gas-phase reaction SnH3(OH) → SnH2 + H2O
functional: ωB97M-V//PBE0-D3(BJ)
remark: not checked against measurements
activation enthalpy at 298 K (one step): 207.6 kJ/mol
Gibbs energy of activation at 298 K and 1 bar (one step): 208 kJ/mol
Gibbs energy of activation at 500 K and 1 bar (one step): 208 kJ/mol
Gibbs energy of activation at 700 K and 1 bar (one step): 208 kJ/mol